Computed values

(110) beta-copper tetraborate surface by r²SCAN+U -> surface energy γ 0.42 J m⁻²
Ba7HfN6 (space group Pbcn) by HSE06 -> theoretical electronic band gap 2.14 eV
(100) KSbP2S6 surface (space group P2_1) by r²SCAN+rVV10 -> surface energy γ 0.26 J m⁻²
ZrTaTc2 (space group Fm-3m), (110) surface by r²SCAN -> energy of hydrogen adsorption with the regularized-restored SCAN (r²SCAN) functional -1.10 eV, DFT-r2SCAN OH adsorption energy -1.994 eV, r²SCAN adsorption energy difference ΔE_H − ΔE_OH 0.89 eV
Cu2InAlS4 (space group I-4) by HSE06 -> theoretical smallest direct gap 2.11 eV
CdBeSe2 (space group I-42d) by HSE06 -> theoretical electronic band gap 2.81 eV
Sr2Zn2Al (space group Immm), compare: elements by PBEsol -> volume V from the PBE functional revised for solids (PBEsol) 25.45 A^3/atom, E_f (PBEsol) -0.220 eV atom⁻¹
Rh5Si3 (space group Pbam) by PBEsol -> average volume per atom 13.0 A^3/atom